DFT results

With HISS, we obtain for Ga on the Si site near the a-SiO2/a-InGaZnO4 heterointerface (interface model 2) (interface 1, depth 2.8 Å into a-SiO2, 4 oxygen neighbors) (remark: one site in one model; a metastable level in HSE06; involves a charge at which the stack's own anions bond to each other; the same calculation in HSE06 missed its lab check) a thermodynamic transition level ε(+1/0) relative to the valence band maximum of amorphous InGaZnO4 of 1.27 eV.